According to RPBE//r²SCAN+rVV10, the reaction Al* + 3 HCl(g) + CO(g) → Al vacancy holding 3 H + AlCl3(CO)(g) at a top Al atom (originally bonded to 3 O) on pristine α-Al2O3(0001) (1.37 nm² cell) (remark: not checked against measurements) has an overall reaction energy per atom removed of -1.64 eV. According to r2SCAN, the O_i defect in Al3Ti (I4/mmm) (under 1 bar each of H2O and H2, if no compound forms) (remark: not checked against measurements; beyond the dilute limit, so only a formal value) has a log10 of the solubility in O atoms per host atom (400 °C) of -1.9 and a log10 of the solubility in O atoms per host atom (800 °C) of -1.6. According to r²SCAN-D4//ωB97X-D3(BJ), the gas-phase dissociative electron attachment e⁻ + SnMe3(OH) → SnMe2(OH) + CH3⁻ (remark: not checked against measurements) has a thermochemical threshold energy at 0 K of 2.75 eV. According to r2SCAN, the fcc Ir Σ21(4-21)[11-2] symmetric tilt GB has a radius of the largest interstitial hole, to the nearest nucleus of 2.27 Å. At the HSE06 level, As on Si's site next to a vacancy of C in 4H-SiC (P63mc) (on the hexagonal site of Si and the quasi-cubic site of C, net spin 0 μB at charge +3 and 1 μB at charge +2) (remark: the pair isn't bound at some charges; such values missed their lab check) shows an emission width at 0 K (electron capture at charge +3) of 0.35 eV. According to r²SCAN+rVV10, the reaction EtSH → SEt* + H* (by S-H scission, on the surface's metal atoms; EtSH = ethanethiol) on clean TiN (100) facet (1.16 nm² cell) (remark: a structure isn't fully relaxed) has a S-H distance at the transition state (a bond that the reaction breaks) of 1.77 Å, a lower bound on the transition state's imaginary frequency of 1003 cm-1 and a zero-point correction to the transition-state energy (relative to the separated reactants) of -0.13 eV. According to HSE06 on r²SCAN geometries, a Ga atom (bonded to 4 O; 3.40 Å from the defect) at an O vacancy (charge 0; the missing O was bonded to 1 In and 2 Ga; nearest metals In at 1.1 Å, Ga at 1.5 Å, Ga at 3.2 Å, Ga at 3.3 Å and Ga at 3.4 Å) in amorphous indium gallium zinc oxide with an atomic ratio of In:Ga:Zn = 1:4:1 (remark: such values missed their lab check; a learned potential made the glass; includes a lasting rearrangement of the glass) has a quadrupole coupling C_Q of ⁷¹Ga of 17.2 MHz. According to PBE0-D4//rev-vdW-DF2, the vaporization of solid SnCl2 to SnCl2(g) (chain structure, space group Pnma, 4 formula units per primitive cell) (remark: the same calculation in rev-vdW-DF2 missed its lab check on differences between like compounds) has a static sublimation energy (no vibrations) of 141.0 kJ/mol, a sublimation enthalpy at 298 K of 136.3 kJ/mol and a D4 dispersion part of the static sublimation energy of 68.4 kJ/mol. At the r²SCAN+rVV10 level, the reaction HfCp2Me2 → Hf(C5H5)2Me* + Me* (HfCp2Me2 = bis(cyclopentadienyl)dimethylhafnium) at a full inhibitor layer of (dimethylamino)trimethylsilane (bound by SiMe3(NMe2) → SiC5H14N* + ½ H2; 2.0 per nm²) on clean (110) surface of tungsten (1.48 nm² cell) (remark: the inhibitors move aside, over an unknown barrier) shows a Bader charge of the reacting W atom at the transition state of -0.03 e, a Bader charge of the reacting Hf atom at the transition state of 2.03 e and a Bader charge of the reacting C atom at the transition state of -0.41 e. At the r²SCAN ΔSCF level, an O atom (neighbours Ga at 1.87 Å (which has 4 O), In at 2.02 Å (4 O), Zn at 2.17 Å (4 O); 1.84 Å from the defect) at an O vacancy (charge +2; the missing O was bonded to 1 In, 2 Ga and 1 Zn; nearest metals Ga at 1.9 Å, Ga at 2.0 Å, Zn at 2.1 Å, In at 2.5 Å and Zn at 3.7 Å) in amorphous InGaZnO4 of low density (5.24 g/cm³) (remark: not checked against measurements; a learned potential made the glass; includes a lasting rearrangement of the glass; without the cell's charged background, about 0.2 eV higher per unit of positive charge) shows a core-level O 1s binding-energy shift (relative to its element's mean in the defect-free film) of -0.10 eV. According to r2SCAN, an O atom (bonded to 3 In and 1 Zn; 3.54 Å from the defect) at interstitial H (charge -1; as a hydroxyl; nearest metals In at 2.4 Å, In at 2.5 Å, In at 2.6 Å, In at 2.7 Å and In at 2.9 Å) in amorphous indium gallium zinc oxide with an atomic ratio of In:Ga:Zn = 10:1:1 (remark: not checked against measurements; a learned potential made the glass; the structure isn't a minimum in HSE06; it may ionize in a larger cell; metals trap two of the electrons, and in HSE06 such forms are almost never as stable as charge +1; includes a lasting rearrangement of the glass; without the cell's charged background, about 0.2 eV higher per unit of positive charge; with the core hole its sign may differ) has an initial-state O 1s binding-energy shift (relative to its element's mean in the defect-free film) of 0.48 eV and an initial-state O 1s binding-energy shift (relative to the same atom without the defect) of 0.17 eV. According to PBEsol, wurtzite AlN with Be on 25% of the cation sites and Ge on 25% of the cation sites (stress-free, one quasi-random Al24Be12Ge12N48 cell, single domain) (remark: not checked against measurements) has an elastic constant C11 of 367 GPa, an elastic constant C12 of 119 GPa, an elastic constant C13 of 93 GPa, an elastic constant C33 of 377 GPa and an elastic constant C44 of 108 GPa.